DFT results

ZnCu$_2$SiS$_4$ (P$\bar{4}$2$_1$m, #113), element: S by r2SCAN, initial state alone -> mean initial-state estimate of the S 2p3/2 binding energy 161.89 eV, range of the initial-state estimates of S 2p3/2 over the sites 0.67 eV